Simulation summary

* low-density non-crystalline InGaZnO4 (mass density 5.53 g/cm³), O atom (bonded to 1 In, 1 Ga and 1 Zn; to 2 In, 1 Ga and 1 Zn without the defect; 2.40 Å from the defect) at an O vacancy holding one H (charge -1; as H on metal; the missing O was bonded to 1 In and 2 Zn; nearest metals Zn at 1.2 Å, In at 1.9 Å, Zn at 2.1 Å, Ga at 3.1 Å and Zn at 3.7 Å): r2SCAN meta-GGA (remark: such values missed their lab check; a learned potential made the glass; metals trap two of the electrons, and in HSE06 such forms are almost never as stable as charge +1; includes a lasting rearrangement of the glass) C_Q(¹⁷O) 4.52 MHz, ηQ 0.57